{"formula": "bare (111)-oriented iridium surface", "case": "ordered monolayer of the carboxylic acid C3H6O2 (R-COOH → RCOO* + ½ H2, R = ethyl)", "xc": "rev-vdW-DF2", "remark": "this kind of calculation missed its lab check", "molecular areal density of lowest energy per molecule (candidates 3.93, 4.49 and 5.24) [molecules/nm²]": 4.49}
{"formula": "uncoated rutile-phase SnO2(110)", "case": "ordered monolayer of the thiol C10H5F17S (R-SH → RS* + H*, R = 1H,1H,2H,2H-perfluorodecyl, H* on a surface anion)", "xc": "rev-vdW-DF2", "remark": "this kind of calculation missed its lab check; sensitive to the slab's thickness", "molecular areal density of lowest energy per molecule (candidates 1.86, 2.33 and 3.11) [molecules/nm²]": 1.86}
{"formula": "bare NiAl(110)", "case": "ordered monolayer of the phosphonic acid C11H23O3P (R-PO(OH)2 → RPO3H* + ½ H2, R = undec-10-enyl)", "xc": "optB88-vdW on rev-vdW-DF2 geometries", "remark": "this kind of calculation missed its lab check", "surface coverage giving the lowest energy per molecule, out of 3.46 and 4.33 [molecules/nm²]": 4.33}
{"formula": "bare Cu(100)", "case": "ordered monolayer of the alcohol C10H5F17O (R-OH → RO* + ½ H2, R = 1H,1H,2H,2H-perfluorodecyl)", "xc": "r2SCAN+rVV10 on rev-vdW-DF2 geometries", "remark": "this kind of calculation missed its lab check", "molecular areal density of lowest energy per molecule (candidates 2.25, 2.63 and 3.16) [molecules/nm²]": 2.63}
{"formula": "bare Pt(111)", "case": "ordered monolayer of the phosphonic acid C6H2F5O3P (R-PO(OH)2 → RPO3H* + ½ H2, R = pentafluorophenyl)", "xc": "r2SCAN+rVV10 on rev-vdW-DF2 geometries", "remark": "this kind of calculation missed its lab check; at one density or more, includes a rearrangement of the surface", "molecular areal density of lowest energy per molecule (candidates 3, 3.75 and 4.28) [molecules/nm²]": 3.75}
{"formula": "clean (0001) facet of α-phase Al2O3", "case": "ordered monolayer of the carboxylic acid C7HF5O2 (R-COOH → RCOO* + H*, R = pentafluorophenyl, H* on a surface anion)", "xc": "optB88-vdW on rev-vdW-DF2 geometries", "remark": "this kind of calculation missed its lab check; at one density or more, a surface atom has sunk, which raises the work function, and another form may be as low", "molecular areal density of lowest energy per molecule (candidates 2.04, 2.56 and 3.41) [molecules/nm²]": 2.04}
{"formula": "bare (10-10) surface of AlN", "case": "ordered monolayer of the carboxylic acid C13H23F3O2 (R-COOH → RCOO* + H*, R = 12,12,12-trifluorododecyl, H* on a surface anion)", "xc": "BEEF-vdW on rev-vdW-DF2 geometries", "remark": "this kind of calculation missed its lab check", "molecular areal density of lowest energy per molecule (candidates 2.59, 3.24 and 4.32) [molecules/nm²]": 3.24}
{"formula": "bare (110) surface of RuAl", "case": "ordered monolayer of the phosphonic acid C12H27O3P (R-PO(OH)2 → RPO3H* + ½ H2, R = dodecyl)", "xc": "BEEF-vdW on rev-vdW-DF2 geometries", "remark": "this kind of calculation missed its lab check; r2SCAN+rVV10's magnetism here may be an artefact", "surface coverage giving the lowest energy per molecule, out of 3.19 and 3.99 [molecules/nm²]": 3.99}
{"formula": "bare Ru(0001)", "case": "ordered monolayer of the carboxylic acid C7H5F9O2 (R-COOH → RCOO* + ½ H2, R = 1H,1H,2H,2H-perfluorohexyl)", "xc": "optB88-vdW on rev-vdW-DF2 geometries", "remark": "this kind of calculation missed its lab check", "molecular areal density of lowest energy per molecule (candidates 2.27, 2.65 and 3.17) [molecules/nm²]": 3.17}
{"formula": "bare MgO(100)", "case": "ordered monolayer of the amine C18H39N (R-NH2 → RNH2*, R = octadecyl)", "xc": "optB88-vdW on rev-vdW-DF2 geometries", "remark": "this kind of calculation missed its lab check", "molecular areal density of lowest energy per molecule (candidates 3.25, 3.79 and 4.55) [molecules/nm²]": 4.55}
{"formula": "uncoated wurtzite-phase ZnO (10-10)", "case": "ordered monolayer of C6H6O (R-OH → RO* + H*, R = phenyl, H* on a surface anion)", "xc": "r2SCAN+rVV10 on rev-vdW-DF2 geometries", "remark": "this kind of calculation missed its lab check", "molecular areal density of lowest energy per molecule (candidates 2.39, 2.98 and 3.98) [molecules/nm²]": 2.98}
{"formula": "bare (110) surface of RuO2", "case": "ordered monolayer of the alcohol C12H26O (R-OH → RO* + H*, R = dodecyl, H* on a surface anion)", "xc": "BEEF-vdW on rev-vdW-DF2 geometries", "remark": "this kind of calculation missed its lab check; r2SCAN+rVV10's magnetism here may be an artefact; at one density or more, protons moved, so the layer isn't quite the equation's product; at one density or more, without spin, though the layer may be magnetic", "molecular areal density of lowest energy per molecule (candidates 2.55, 3.4 and 5.1) [molecules/nm²]": 2.55}